amorphous InGaZnO4 (cooled at 270 K/ps), O atom (bonded to 1 In and 3 Zn at 1.89 to 2.17 Å) (the lower in coupling of 2 such), defect-free, quenched sample 8 by LAK on r2SCAN geometries (remark: such values missed their lab check; a learned potential made the glass) → ¹⁷O C_Q 2.47 MHz